crystal; space group; case; theory; remark; result
Fe2NiGa; F-43m; (110) surface, 6.0 Å film; DFT (r2SCAN); doubtful; spin polarization around the Fermi energy -38.02 %
rhombohedral Zr4V3N7; R3m; point defect S_{N} (site 7 of 7), 4.76% S; DFT (PBEsol); -; "spin polarization around the Fermi energy 0.94 %; total spin moment ms of the cell 0.212 Bohr magnetons; largest atomic spin magnetic moment 0.686 Bohr magnetons"
tetragonal Zr2MnIr2NiAl2; P-4m2; neutral point defect V_{Ir} (site 2 of 2), 32-atom cell; DFT (r2SCAN); -; "spin polarization around the Fermi energy 1.09 %; largest atomic spin magnetic moment 3.878 Bohr magnetons"
L21 FeCo2Ge; -; point defect Pd_{Fe}, 1 in 8; DFT (r2SCAN); doubtful; spin polarization around the Fermi energy -1.15 %
tetragonal MnCo2Si; P4/mmm; neutral point defect V_{Mn}, 32-atom cell; r2SCAN+rVV10; doubtful: the average over energy may be far from the value at the Fermi level itself, and can even change the other way; spin polarization around the Fermi energy 42.24 %
Fe2PtPdNi2; P4/mmm; (110) surface, 11.1 Å film; r2SCAN+rVV10; doubtful; spin polarization around the Fermi energy -74.55 %
rhombohedral Mg2ZrNi9; R-3m; point defect Ti_{Zr}, 1 in 4; DFT (r2SCAN); doubtful; "spin polarization around the Fermi energy -30.19 %; total spin moment ms of the cell 9.727 Bohr magnetons; largest atomic spin magnetic moment 0.341 Bohr magnetons"
MnPd2Ga; I4/mmm; (100) surface, 7.9 Å film; hybrid DFT (HSE06); doubtful; spin polarization around the Fermi energy -5.24 %
Pt4In7Fe; Fd-3m; far pair; DFT (PBEsol); doubtful; "spin polarization around the Fermi energy -33.02 %; pair interaction energy E_int (negative values indicate attraction) -0.125 eV"
hexagonal EuAuAs; P63/mmc; -; DFT (PBEsol); -; "spin polarization around the Fermi energy 97.33 %; largest atomic spin magnetic moment 6.836 Bohr magnetons"
tetragonal VTe4; P4/nbm; isolated sheet, 1 layer; HSE06+D3(BJ); doubtful; spin polarization around the Fermi energy 13.03 %
cubic ScCoCuSn; F-43m; neutral point defect V_{Cu}, 32-atom cell; DFT (PBEsol); -; "spin polarization around the Fermi energy -3.03 %; total spin moment ms of the cell 0.473 Bohr magnetons; largest atomic spin magnetic moment 0.630 Bohr magnetons"